Relaxed structures from a DFT study of the reaction O-La(iPrCp)2* + H2O + H2O → O-La(iPrCp)(OH)* + iPrCpH + H2O (co-reactant's ligand exchange; following O-H* + La(iPrCp)3 → O-La(iPrCp)2* + iPrCpH; the grafted La is bonded to two O and two OH of the surface) on α-cristobalite SiO2(101) with 4.9 single silanols per nm²

They can include metastable forms, forms that only their symmetry keeps from distorting, and reference structures, such as a clean host or a free molecule. Many lattices were held, and may come from another functional. Learned potentials proposed many of the starting structures, and made any amorphous part.

A slab (16 C, 37 H, 1 La, 64 O and 32 Si atoms), relaxed in r2SCAN+rVV10 with the first 40 atoms held:
150
Lattice="12.8567 0 0 -2.0524 12.6918 0 0 0 27.5" pbc="T T F"
H 7.08 2.814 6
H 3.353 5.987 6
H -0.375 9.16 6
H 8.755 12.333 6
H 1.73 0.184 6.474
H 10.859 3.357 6.474
H 7.132 6.53 6.474
H 3.405 9.703 6.474
O 5.86 1.102 7.332
O 2.133 4.275 7.332
O 11.262 7.448 7.332
O 7.535 10.621 7.332
Si 6.589 2.542 7.355
Si 2.862 5.715 7.355
Si -0.866 8.888 7.355
Si 8.264 12.061 7.355
Si 2.254 0.295 7.843
O 9.267 0.518 7.773
Si 11.383 3.467 7.843
O 5.539 3.691 7.773
Si 7.656 6.64 7.843
O 1.812 6.864 7.773
Si 3.929 9.813 7.843
O 10.941 10.037 7.773
O 0 2.816 7.898
O 9.129 5.989 7.898
O 5.402 9.162 7.898
O 1.675 12.335 7.898
Si 5.232 0.017 8.345
O 2.383 1.84 8.29
Si 1.505 3.19 8.345
O 11.512 5.013 8.29
Si 10.634 6.363 8.345
O 7.785 8.186 8.29
Si 6.907 9.536 8.345
O 4.058 11.358 8.29
O 7.806 2.577 8.414
O 4.078 5.75 8.414
O 0.351 8.923 8.414
O 9.481 12.096 8.414
Si 9.1 1.721 8.845
Si 5.381 4.892 8.85
Si 1.647 8.065 8.849
O 10.411 2.668 8.866
O 6.68 5.852 8.866
O 2.956 9.013 8.868
Si 10.782 11.24 8.855
O -0.774 12.196 8.866
O 5.25 0.632 9.839
O 1.531 3.785 9.847
O 10.656 7.017 9.821
O 6.978 10.166 9.829
O 8.833 1.157 10.326
O 5.204 4.312 10.346
O 1.413 7.479 10.337
O 10.603 10.67 10.359
O 9.273 5.27 11.201
O 5.461 8.527 11.176
Si 6.251 9.945 11.247
Si 4.613 0.377 11.301
O 0.116 2.131 11.346
Si 0.912 3.54 11.316
Si 10.009 6.709 11.26
O 1.738 11.666 11.26
O -0.113 4.752 11.634
O 8.929 7.86 11.635
O 5.27 11.168 11.553
O 3.612 1.601 11.653
Si 9.357 1.319 11.844
O 10.829 0.655 11.931
Si 5.695 4.539 11.873
Si 1.916 7.671 11.862
Si 11.061 10.843 11.904
O 3.392 7.027 12.032
O 7.169 3.938 12.122
O 5.802 6.118 12.221
O -0.32 10.248 12.163
O 9.534 2.873 12.271
Si 4.923 7.466 12.266
O 2.056 9.228 12.255
O 5.753 0.346 12.439
Si 12.323 1.075 12.383
O 2.077 3.566 12.433
Si 8.726 4.264 12.36
O 11.173 6.751 12.38
O 7.384 9.883 12.426
Si 1.235 10.617 12.394
O -1.739 12.389 12.364
Si 8.728 9.019 12.737
O 8.338 0.565 12.826
Si 3.424 2.732 12.804
O 4.651 3.788 12.841
Si -0.369 5.883 12.761
O 0.9 6.888 12.848
O 10.004 9.999 12.804
Si 5.042 12.194 12.821
O 5.133 8.225 13.702
O 12.36 1.782 13.85
O 8.953 4.992 13.806
O 1.464 11.26 13.872
H 8.524 12.058 13.92
H 9.861 4.968 14.146
O -0.736 5.182 14.185
O 8.396 8.354 14.202
H 2.384 11.303 14.174
O 4.909 11.393 14.177
H 3.072 1.149 14.342
O 3.314 2.078 14.277
H 8.52 7.398 14.286
H -0.347 4.317 14.364
H 4.593 7.932 14.455
H 11.96 1.269 14.567
H 6.597 6.368 14.963
C 8.365 11.906 14.979
H 4.139 6.24 15.363
La 6.317 10.021 15.379
H 8.798 0.671 15.453
H 6.128 4.749 15.482
H 9.78 10.254 15.459
C 6.191 5.793 15.8
H 3.007 8.61 15.753
C 8.999 10.926 15.784
C 7.417 12.582 15.783
C 4.821 6.318 16.229
C 3.867 8.74 16.405
H 6.903 5.844 16.63
C 4.847 7.757 16.689
H 4.127 4.395 16.971
C 8.438 10.974 17.078
C 7.458 12.004 17.068
C 4.144 9.894 17.174
H 3.566 10.809 17.179
C 4.226 5.425 17.324
H 8.889 8.254 17.251
H 10.474 9.028 17.356
H 3.241 5.785 17.632
C 5.745 8.325 17.63
C 9.538 8.857 17.895
C 5.293 9.628 17.945
H 6.861 12.312 17.918
H 6.589 7.823 18.086
H 4.875 5.429 18.205
C 8.88 10.182 18.278
H 10.739 11.263 18.577
H 5.744 10.298 18.663
H 9.773 8.27 18.787
H 7.994 9.959 18.887
C 9.835 11.016 19.142
H 9.367 11.952 19.452
H 10.134 10.465 20.038

A slab (16 C, 41 H, 1 La, 66 O and 32 Si atoms), relaxed in r2SCAN+rVV10 with the first 40 atoms held:
156
Lattice="12.8567 0 0 -2.0524 12.6918 0 0 0 27.5" pbc="T T F"
H 7.08 2.814 6
H 3.353 5.987 6
H -0.375 9.16 6
H 8.755 12.333 6
H 1.73 0.184 6.474
H 10.859 3.357 6.474
H 7.132 6.53 6.474
H 3.405 9.703 6.474
O 5.86 1.102 7.332
O 2.133 4.275 7.332
O 11.262 7.448 7.332
O 7.535 10.621 7.332
Si 6.589 2.542 7.355
Si 2.862 5.715 7.355
Si -0.866 8.888 7.355
Si 8.264 12.061 7.355
Si 2.254 0.295 7.843
O 9.267 0.518 7.773
Si 11.383 3.467 7.843
O 5.539 3.691 7.773
Si 7.656 6.64 7.843
O 1.812 6.864 7.773
Si 3.929 9.813 7.843
O 10.941 10.037 7.773
O 0 2.816 7.898
O 9.129 5.989 7.898
O 5.402 9.162 7.898
O 1.675 12.335 7.898
Si 5.232 0.017 8.345
O 2.383 1.84 8.29
Si 1.505 3.19 8.345
O 11.512 5.013 8.29
Si 10.634 6.363 8.345
O 7.785 8.186 8.29
Si 6.907 9.536 8.345
O 4.058 11.358 8.29
O 7.806 2.577 8.414
O 4.078 5.75 8.414
O 0.351 8.923 8.414
O 9.481 12.096 8.414
Si 9.1 1.72 8.847
Si 10.774 11.24 8.843
O 10.41 2.668 8.866
Si 5.379 4.892 8.853
O 6.681 5.849 8.867
Si 1.65 8.068 8.857
O 2.959 9.014 8.866
O -0.774 12.188 8.868
O 1.541 3.784 9.846
O 10.66 7.007 9.826
O 6.989 10.151 9.829
O 5.29 0.608 9.851
O 8.842 1.155 10.331
O 10.508 10.666 10.325
O 5.191 4.328 10.356
O 1.446 7.53 10.37
O 9.297 5.235 11.197
O 5.494 8.507 11.224
O 1.786 11.62 11.238
Si 4.667 0.323 11.318
O 0.151 2.098 11.329
Si 0.94 3.511 11.318
Si 10.027 6.676 11.266
Si 6.295 9.919 11.258
O 5.31 11.14 11.557
O 3.666 1.549 11.661
O -0.09 4.712 11.657
O 8.94 7.812 11.659
Si 9.386 1.301 11.843
Si 11.061 10.81 11.834
O 10.859 0.638 11.913
Si 5.695 4.515 11.883
Si 1.93 7.698 11.907
O -0.324 10.173 11.913
O 7.177 3.913 12.084
O 3.415 7.08 12.09
O 9.549 2.852 12.286
O 5.792 6.083 12.289
Si 4.961 7.464 12.333
O -1.706 12.345 12.325
Si 12.362 1.036 12.362
O 2.115 3.522 12.424
Si 8.729 4.238 12.351
O 11.193 6.71 12.384
O 2.025 9.24 12.394
O 7.452 9.881 12.407
Si 1.164 10.621 12.357
O 5.791 0.263 12.48
Si 8.777 9.004 12.731
O 8.381 0.538 12.838
Si 3.45 2.674 12.809
Si -0.345 5.853 12.773
O 10.064 9.962 12.789
Si 5.109 12.142 12.838
O 4.677 3.734 12.856
O 0.914 6.865 12.855
O 12.41 1.732 13.834
O 8.915 4.969 13.802
O 5.23 8.208 13.772
O 1.141 11.377 13.784
H 8.469 12.046 13.895
H 9.815 4.962 14.161
O -0.696 5.159 14.205
O 8.488 8.4 14.23
O 5.086 11.314 14.195
H 3.128 1.044 14.28
O 3.302 1.994 14.267
H 8.427 7.44 14.327
H -0.35 4.271 14.357
H 1.76 11.03 14.476
H 12.037 1.202 14.553
H 5.227 7.63 14.566
H 3.77 10.711 14.777
H 2.919 7.569 14.905
H 4.63 5.78 14.969
C 8.449 11.896 14.966
H 2.959 9.425 15.249
H 10.039 10.373 15.289
H 2.172 6.059 15.38
O 3.005 10.383 15.365
H 8.863 0.563 15.611
La 6.589 9.918 15.562
C 2.897 6.813 15.698
C 9.248 10.984 15.7
H 7.194 6.195 15.804
C 4.27 6.186 15.929
C 7.559 12.517 15.874
C 6.706 6.956 16.408
H 3.461 4.234 16.454
C 5.301 7.15 16.485
H 2.516 7.273 16.615
H 4.018 10.938 16.742
C 4.142 4.981 16.872
H 4.975 12.136 16.885
H 5.115 4.51 17.03
H 10.35 8.701 17.005
C 8.86 11.03 17.056
O 4.882 11.206 17.123
C 7.804 11.972 17.153
C 7.334 7.814 17.333
H -1.376 10.024 17.289
C 5.081 8.181 17.433
H 8.398 7.873 17.518
C 10.681 9.434 17.747
H 3.761 5.305 17.845
H 4.118 8.558 17.755
C 6.328 8.574 17.97
H 7.291 12.245 18.068
C 9.546 10.342 18.21
H 11.108 8.892 18.594
H 6.472 9.331 18.731
H 8.812 9.726 18.749
H 10.813 12.03 18.718
C 10.081 11.379 19.206
H 9.28 12.01 19.597
H 10.57 10.886 20.051

A slab (16 C, 41 H, 1 La, 66 O and 32 Si atoms), relaxed in r2SCAN+rVV10 with the first 40 atoms held:
156
Lattice="12.8567 0 0 -2.0524 12.6918 0 0 0 27.5" pbc="T T F"
H 7.08 2.814 6
H 3.353 5.987 6
H -0.375 9.16 6
H 8.755 12.333 6
H 1.73 0.184 6.474
H 10.859 3.357 6.474
H 7.132 6.53 6.474
H 3.405 9.703 6.474
O 5.86 1.102 7.332
O 2.133 4.275 7.332
O 11.262 7.448 7.332
O 7.535 10.621 7.332
Si 6.589 2.542 7.355
Si 2.862 5.715 7.355
Si -0.866 8.888 7.355
Si 8.264 12.061 7.355
Si 2.254 0.295 7.843
O 9.267 0.518 7.773
Si 11.383 3.467 7.843
O 5.539 3.691 7.773
Si 7.656 6.64 7.843
O 1.812 6.864 7.773
Si 3.929 9.813 7.843
O 10.941 10.037 7.773
O 0 2.816 7.898
O 9.129 5.989 7.898
O 5.402 9.162 7.898
O 1.675 12.335 7.898
Si 5.232 0.017 8.345
O 2.383 1.84 8.29
Si 1.505 3.19 8.345
O 11.512 5.013 8.29
Si 10.634 6.363 8.345
O 7.785 8.186 8.29
Si 6.907 9.536 8.345
O 4.058 11.358 8.29
O 7.806 2.577 8.414
O 4.078 5.75 8.414
O 0.351 8.923 8.414
O 9.481 12.096 8.414
Si 9.103 1.723 8.844
Si 5.38 4.892 8.847
O 10.41 2.674 8.864
O 6.679 5.854 8.866
Si 1.649 8.066 8.858
O 2.959 9.013 8.866
Si 10.778 11.24 8.85
O -0.774 12.192 8.867
O 5.269 0.635 9.834
O 1.522 3.795 9.844
O 10.66 7.034 9.813
O 6.96 10.093 9.856
O 8.873 1.169 10.333
O 5.206 4.307 10.341
O 10.543 10.686 10.349
O 1.449 7.506 10.363
O 9.194 5.359 11.187
Si 9.981 6.771 11.243
Si 4.615 0.4 11.293
O 0.076 2.174 11.341
Si 0.895 3.571 11.312
Si 6.254 10.023 11.298
O 1.723 11.706 11.261
O 5.38 8.664 11.452
O 5.357 11.334 11.469
O 3.618 1.642 11.593
O -0.113 4.798 11.631
O 8.934 7.958 11.595
Si 9.371 1.393 11.852
Si 5.677 4.55 11.868
Si 1.906 7.729 11.905
Si 11.063 10.871 11.871
O 10.82 0.695 12.025
O -0.33 10.238 12.032
O 7.153 3.959 12.146
O 3.37 7.077 12.143
O 9.566 2.963 12.21
O 5.776 6.133 12.201
Si 8.708 4.321 12.34
O 2.038 9.285 12.293
O -1.72 12.42 12.325
O 5.747 0.396 12.44
Si 12.34 1.102 12.396
O 2.06 3.576 12.431
O 11.131 6.775 12.379
Si 4.904 7.472 12.423
Si 1.195 10.667 12.395
O 7.416 9.984 12.454
Si 8.748 9.092 12.727
O 8.307 0.723 12.845
Si 3.406 2.729 12.773
O 4.629 3.799 12.834
Si -0.395 5.928 12.754
O 10.028 10.059 12.826
Si 5.07 12.287 12.78
O 0.853 6.947 12.859
O 8.945 5.036 13.795
O 1.328 11.381 13.831
O 12.445 1.81 13.861
O 5.179 7.955 13.981
H 9.864 5.03 14.11
O 5.047 11.393 14.077
H 3.313 1.043 14.233
O 3.265 2.01 14.214
O -0.774 5.214 14.174
H 8.5 7.414 14.192
O 8.44 8.381 14.176
H -0.388 4.344 14.339
H 8.074 12.665 14.409
H 3.031 5.848 14.464
H 12.133 1.294 14.615
H 5.25 7.196 14.599
H 1.697 10.827 14.58
H 2.101 4.51 15.14
H 9.725 10.703 15.212
H 4.531 4.046 15.314
H 6.83 5.174 15.27
C 2.803 5.312 15.389
La 6.287 10.032 15.353
C 8.074 12.189 15.38
O 2.236 9.762 15.671
C 8.916 11.126 15.791
C 4.055 4.715 16.037
C 6.35 5.842 15.977
H 2.295 6.007 16.065
H 3.121 9.907 16.129
H 10.078 8.553 16.305
H 8.415 0.488 16.403
C 5.062 5.757 16.403
H 1.612 9.52 16.36
C 7.161 12.448 16.426
H 8.077 7.188 16.567
C 7.028 6.934 16.68
O 4.574 10.018 16.833
H 3.031 3.043 16.94
H 11.166 9.757 16.995
H 4.045 7.555 17.113
C 8.529 10.719 17.089
C 10.391 9.024 17.241
C 3.666 3.874 17.259
C 4.831 6.847 17.414
C 6.155 7.529 17.523
C 7.437 11.541 17.472
H 4.474 10.598 17.592
H 4.547 3.46 17.756
H 10.841 8.257 17.877
H 3.107 4.47 17.987
C 9.228 9.704 17.96
H 6.35 8.354 18.196
H 8.514 8.92 18.255
H 4.505 6.436 18.379
H 6.919 11.498 18.424
H 10.43 11.165 19.02
C 9.723 10.362 19.253
H 8.899 10.801 19.82
H 10.229 9.633 19.894

A slab (16 C, 41 H, 1 La, 66 O and 32 Si atoms), relaxed in r2SCAN+rVV10 with the first 40 atoms held:
156
Lattice="12.8567 0 0 -2.0524 12.6918 0 0 0 27.5" pbc="T T F"
H 7.08 2.814 6
H 3.353 5.987 6
H -0.375 9.16 6
H 8.755 12.333 6
H 1.73 0.184 6.474
H 10.859 3.357 6.474
H 7.132 6.53 6.474
H 3.405 9.703 6.474
O 5.86 1.102 7.332
O 2.133 4.275 7.332
O 11.262 7.448 7.332
O 7.535 10.621 7.332
Si 6.589 2.542 7.355
Si 2.862 5.715 7.355
Si -0.866 8.888 7.355
Si 8.264 12.061 7.355
Si 2.254 0.295 7.843
O 9.267 0.518 7.773
Si 11.383 3.467 7.843
O 5.539 3.691 7.773
Si 7.656 6.64 7.843
O 1.812 6.864 7.773
Si 3.929 9.813 7.843
O 10.941 10.037 7.773
O 0 2.816 7.898
O 9.129 5.989 7.898
O 5.402 9.162 7.898
O 1.675 12.335 7.898
Si 5.232 0.017 8.345
O 2.383 1.84 8.29
Si 1.505 3.19 8.345
O 11.512 5.013 8.29
Si 10.634 6.363 8.345
O 7.785 8.186 8.29
Si 6.907 9.536 8.345
O 4.058 11.358 8.29
O 7.806 2.577 8.414
O 4.078 5.75 8.414
O 0.351 8.923 8.414
O 9.481 12.096 8.414
Si 9.103 1.721 8.847
Si 5.38 4.892 8.848
Si 10.774 11.238 8.847
O 10.41 2.671 8.865
O 6.68 5.851 8.866
Si 1.647 8.066 8.855
O 2.956 9.013 8.868
O -0.772 12.185 8.87
O 1.566 3.803 9.838
O 10.676 7.014 9.819
O 6.986 10.172 9.828
O 5.234 0.584 9.864
O 8.866 1.163 10.337
O 5.207 4.306 10.341
O 10.507 10.66 10.33
O 1.419 7.502 10.354
O 5.488 8.507 11.148
O 0.184 2.052 11.214
O 9.291 5.244 11.171
Si 0.937 3.484 11.289
Si 10.034 6.677 11.252
Si 6.281 9.921 11.25
Si 4.66 0.342 11.359
O 1.812 11.62 11.409
O -0.124 4.657 11.637
O 8.952 7.822 11.629
O 5.306 11.137 11.601
O 3.655 1.559 11.722
Si 9.427 1.323 11.845
Si 11.051 10.784 11.845
O 10.902 0.676 11.922
Si 5.714 4.53 11.862
Si 1.914 7.646 11.888
O -0.339 10.132 11.928
O 3.407 7.03 12.025
O 7.188 3.923 12.099
O 5.817 6.108 12.212
Si 4.942 7.459 12.248
Si 12.422 1.041 12.325
O 9.571 2.876 12.284
Si 8.743 4.257 12.343
O -1.684 12.323 12.329
O 2.081 3.501 12.432
O 11.199 6.693 12.373
O 2.013 9.181 12.378
O 7.415 9.844 12.428
Si 1.143 10.551 12.432
O 5.844 0.362 12.459
Si 8.754 8.974 12.737
O 8.434 0.544 12.835
Si 3.45 2.723 12.835
O 4.679 3.777 12.836
Si -0.358 5.801 12.757
O 0.923 6.787 12.839
O 10.031 9.954 12.802
Si 5.127 12.197 12.839
O 5.165 8.24 13.672
O 12.549 1.771 13.767
O 8.952 5.014 13.779
O 0.998 11.14 13.928
H 8.617 12.101 14.041
H 9.85 4.968 14.143
O -0.732 5.096 14.178
H 8.524 7.321 14.239
O 8.42 8.284 14.19
O 5.02 11.448 14.235
O 3.405 2.137 14.342
H -0.425 4.187 14.299
H 0.165 1.235 14.439
H 4.606 7.971 14.421
H 1.764 11.564 14.451
H 2.661 1.575 14.645
H -0.176 12.239 14.684
H 4.696 0.59 15.042
H 6.508 6.209 14.987
H 3.636 12.066 15.017
H 4.002 6.322 15.139
C 8.447 11.83 15.074
O 1.505 0.321 15.17
H 5.796 4.632 15.344
O 2.743 12.362 15.332
La 6.399 9.937 15.396
H 9.864 10.142 15.387
H 8.916 0.57 15.699
C 5.947 5.642 15.736
H 3.002 8.776 15.698
C 9.092 10.788 15.782
C 7.525 12.443 15.949
H 1.453 0.053 16.094
C 4.609 6.303 16.062
C 3.863 8.79 16.361
H 6.567 5.56 16.634
C 4.755 7.711 16.588
H 3.654 4.443 16.661
H 10.35 8.553 17.046
C 3.819 5.448 17.062
H 8.689 7.959 17.132
C 8.557 10.731 17.089
C 4.237 9.871 17.194
C 7.59 11.767 17.186
H 2.85 5.902 17.283
H 3.733 10.828 17.251
C 5.698 8.148 17.554
C 9.477 8.463 17.7
C 5.359 9.464 17.945
H 4.373 5.362 18.001
H 6.492 7.549 17.982
H 7.015 12.009 18.07
C 9.024 9.833 18.203
H 11.023 10.659 18.336
H 9.757 7.815 18.535
H 5.862 10.047 18.702
H 8.184 9.683 18.895
C 10.157 10.505 18.988
H 9.847 11.479 19.373
H 10.477 9.884 19.831

A slab (16 C, 41 H, 1 La, 66 O and 32 Si atoms), relaxed in r2SCAN+rVV10 with the first 40 atoms held:
156
Lattice="12.8567 0 0 -2.0524 12.6918 0 0 0 27.5" pbc="T T F"
H 7.08 2.814 6
H 3.353 5.987 6
H -0.375 9.16 6
H 8.755 12.333 6
H 1.73 0.184 6.474
H 10.859 3.357 6.474
H 7.132 6.53 6.474
H 3.405 9.703 6.474
O 5.86 1.102 7.332
O 2.133 4.275 7.332
O 11.262 7.448 7.332
O 7.535 10.621 7.332
Si 6.589 2.542 7.355
Si 2.862 5.715 7.355
Si -0.866 8.888 7.355
Si 8.264 12.061 7.355
Si 2.254 0.295 7.843
O 9.267 0.518 7.773
Si 11.383 3.467 7.843
O 5.539 3.691 7.773
Si 7.656 6.64 7.843
O 1.812 6.864 7.773
Si 3.929 9.813 7.843
O 10.941 10.037 7.773
O 0 2.816 7.898
O 9.129 5.989 7.898
O 5.402 9.162 7.898
O 1.675 12.335 7.898
Si 5.232 0.017 8.345
O 2.383 1.84 8.29
Si 1.505 3.19 8.345
O 11.512 5.013 8.29
Si 10.634 6.363 8.345
O 7.785 8.186 8.29
Si 6.907 9.536 8.345
O 4.058 11.358 8.29
O 7.806 2.577 8.414
O 4.078 5.75 8.414
O 0.351 8.923 8.414
O 9.481 12.096 8.414
Si 9.104 1.721 8.845
Si 5.381 4.892 8.848
Si 10.774 11.239 8.845
O 10.41 2.672 8.865
O 6.68 5.851 8.865
Si 1.646 8.066 8.854
O 2.956 9.013 8.868
O -0.772 12.185 8.87
O 1.562 3.793 9.843
O 10.667 7.016 9.82
O 6.988 10.177 9.827
O 5.238 0.583 9.865
O 8.869 1.153 10.332
O 5.211 4.306 10.343
O 10.508 10.656 10.325
O 1.415 7.503 10.353
O 5.509 8.488 11.124
O 0.173 2.044 11.224
O 9.3 5.232 11.169
Si 6.288 9.91 11.249
Si 0.934 3.472 11.294
Si 10.035 6.67 11.256
Si 4.66 0.331 11.358
O 1.809 11.611 11.393
O -0.122 4.649 11.641
O 5.301 11.113 11.613
O 3.659 1.549 11.725
O 8.946 7.802 11.653
Si 9.423 1.309 11.841
Si 11.056 10.776 11.837
O 10.894 0.654 11.939
Si 5.717 4.527 11.864
Si 1.917 7.643 11.885
O -0.335 10.123 11.924
O 3.412 7.03 12.01
O 7.193 3.921 12.103
O 5.818 6.104 12.219
Si 4.947 7.458 12.234
Si 12.415 1.025 12.332
O 9.573 2.862 12.277
Si 8.751 4.246 12.342
O -1.68 12.313 12.327
O 2.08 3.486 12.436
O 11.207 6.69 12.368
O 2.018 9.176 12.381
O 7.421 9.838 12.428
Si 1.146 10.546 12.425
O 5.836 0.335 12.467
Si 8.756 8.97 12.746
O 8.419 0.539 12.825
Si 3.454 2.715 12.837
O 4.681 3.77 12.834
Si -0.353 5.798 12.757
O 0.931 6.781 12.838
O 10.04 9.94 12.792
Si 5.125 12.179 12.847
O 5.163 8.257 13.646
O 12.539 1.744 13.78
O 8.973 4.997 13.778
O 1.004 11.144 13.917
H 9.875 4.955 14.132
O -0.731 5.099 14.18
O 8.435 8.307 14.218
O 5.029 11.439 14.249
O 3.41 2.131 14.345
H -0.418 4.194 14.309
H 8.537 7.345 14.277
H 0.181 1.216 14.439
H 4.526 8.096 14.368
H 1.77 11.565 14.442
H 8.203 12.608 14.44
H 2.666 1.572 14.65
H -0.167 12.23 14.679
H 6.644 6.277 14.898
H 4.696 0.593 15.043
H 4.165 6.14 15.048
H 9.74 10.502 15.049
H 3.638 12.07 15.027
O 1.507 0.307 15.169
H 6.124 4.631 15.258
O 2.743 12.364 15.334
La 6.353 9.905 15.44
C 8.183 12.053 15.367
H 2.955 8.477 15.55
C 6.159 5.65 15.652
C 8.981 10.933 15.684
C 4.756 6.158 15.978
H 1.439 0.027 16.088
C 3.795 8.572 16.235
H 10.944 9.073 16.34
H 4.011 4.194 16.537
H 6.789 5.638 16.547
C 4.751 7.565 16.525
C 7.351 12.317 16.475
H 8.676 0.424 16.55
C 4.058 5.204 16.956
C 8.646 10.484 16.988
C 4.035 9.685 17.079
H 3.455 10.599 17.103
H 3.041 5.541 17.172
H 8.759 8.367 17.268
C 10.732 9.149 17.409
C 5.596 8.076 17.54
C 7.648 11.363 17.476
C 9.232 9.277 17.681
H -1.593 10.023 17.799
H 4.608 5.163 17.901
H 11.139 8.258 17.895
C 5.131 9.364 17.902
H 6.409 7.542 18.018
H 7.204 11.333 18.46
H 5.528 9.981 18.694
C 8.956 9.285 19.182
H 7.885 9.281 19.399
H 9.39 10.176 19.645
H 9.397 8.406 19.66

A slab (16 C, 41 H, 1 La, 66 O and 32 Si atoms), relaxed in r2SCAN+rVV10 with the first 40 atoms held:
156
Lattice="12.8567 0 0 -2.0524 12.6918 0 0 0 27.5" pbc="T T F"
H 7.08 2.814 6
H 3.353 5.987 6
H -0.375 9.16 6
H 8.755 12.333 6
H 1.73 0.184 6.474
H 10.859 3.357 6.474
H 7.132 6.53 6.474
H 3.405 9.703 6.474
O 5.86 1.102 7.332
O 2.133 4.275 7.332
O 11.262 7.448 7.332
O 7.535 10.621 7.332
Si 6.589 2.542 7.355
Si 2.862 5.715 7.355
Si -0.866 8.888 7.355
Si 8.264 12.061 7.355
Si 2.254 0.295 7.843
O 9.267 0.518 7.773
Si 11.383 3.467 7.843
O 5.539 3.691 7.773
Si 7.656 6.64 7.843
O 1.812 6.864 7.773
Si 3.929 9.813 7.843
O 10.941 10.037 7.773
O 0 2.816 7.898
O 9.129 5.989 7.898
O 5.402 9.162 7.898
O 1.675 12.335 7.898
Si 5.232 0.017 8.345
O 2.383 1.84 8.29
Si 1.505 3.19 8.345
O 11.512 5.013 8.29
Si 10.634 6.363 8.345
O 7.785 8.186 8.29
Si 6.907 9.536 8.345
O 4.058 11.358 8.29
O 7.806 2.577 8.414
O 4.078 5.75 8.414
O 0.351 8.923 8.414
O 9.481 12.096 8.414
Si 9.104 1.721 8.849
Si 5.38 4.893 8.848
Si 10.773 11.238 8.846
O 10.41 2.673 8.864
O 6.68 5.853 8.865
Si 1.646 8.066 8.855
O 2.957 9.013 8.868
O -0.771 12.183 8.87
O 1.561 3.804 9.838
O 10.68 7.013 9.819
O 6.975 10.174 9.83
O 5.246 0.579 9.863
O 8.88 1.166 10.344
O 5.206 4.31 10.342
O 10.498 10.652 10.324
O 1.417 7.507 10.356
O 0.192 2.061 11.234
O 9.285 5.244 11.165
Si 10.032 6.675 11.248
O 5.472 8.518 11.154
Si 0.941 3.495 11.296
Si 6.272 9.927 11.253
Si 4.656 0.356 11.353
O 1.799 11.64 11.419
O -0.122 4.671 11.634
O 8.943 7.82 11.613
O 5.301 11.14 11.625
O 3.672 1.592 11.688
Si 11.043 10.783 11.837
Si 9.437 1.331 11.855
Si 5.704 4.536 11.864
Si 1.903 7.659 11.892
O -0.347 10.125 11.917
O 10.914 0.697 11.956
O 3.394 7.039 12.037
O 7.181 3.935 12.105
O 5.808 6.118 12.212
Si 4.929 7.465 12.248
O 9.561 2.885 12.296
Si 8.736 4.266 12.344
O -1.69 12.316 12.319
Si 12.443 1.052 12.358
O 2.091 3.534 12.43
O 11.186 6.692 12.378
O 2.007 9.197 12.375
O 7.407 9.84 12.432
Si 1.125 10.562 12.429
O 5.836 0.372 12.461
Si 8.749 8.966 12.724
O 8.436 0.548 12.839
Si 3.44 2.726 12.829
O 4.672 3.787 12.84
Si -0.364 5.806 12.76
O 0.908 6.807 12.844
O 10.025 9.946 12.795
Si 5.119 12.216 12.848
O 5.15 8.244 13.68
O -0.256 1.763 13.797
O 8.947 5.035 13.776
O 0.951 11.139 13.927
H 8.62 12.053 13.975
H 9.846 4.983 14.138
O -0.734 5.102 14.181
H 8.515 7.301 14.212
O 8.409 8.265 14.174
O 3.248 2.096 14.297
H -0.399 4.205 14.321
O 4.994 11.486 14.26
H 4.611 7.926 14.423
H 1.676 11.619 14.402
H 0.18 1.197 14.494
H 3.884 1.434 14.617
H -0.578 12.165 14.885
H 6.472 6.207 14.963
C 8.468 11.794 15.013
H 3.646 12.174 14.986
H 3.96 6.379 15.157
H 5.714 4.648 15.297
H 9.844 10.064 15.317
O 2.762 12.56 15.253
La 6.405 9.938 15.366
O -1.174 12.689 15.447
H -1.922 12.104 15.648
H 8.984 0.573 15.659
C 5.902 5.644 15.707
C 9.11 10.747 15.723
H 3.018 8.847 15.801
C 7.578 12.432 15.903
C 4.588 6.336 16.066
H 2.672 12.425 16.202
C 3.901 8.832 16.434
H 6.529 5.525 16.596
C 4.782 7.735 16.606
H 3.593 4.495 16.658
H 10.47 8.591 17.017
C 8.606 10.718 17.045
C 3.794 5.489 17.069
H 8.822 7.956 17.076
C 7.659 11.769 17.146
H 2.842 5.964 17.315
C 4.334 9.888 17.271
H 3.853 10.85 17.393
C 5.775 8.138 17.537
C 9.589 8.477 17.657
H 6.578 7.519 17.916
H 4.364 5.375 17.996
C 5.48 9.451 17.966
H 7.111 12.036 18.042
C 9.095 9.833 18.16
H 11.06 10.742 18.298
H 9.874 7.834 18.495
H 6.026 10.013 18.709
H 8.258 9.657 18.849
C 10.203 10.541 18.949
H 9.855 11.497 19.347
H 10.547 9.922 19.784
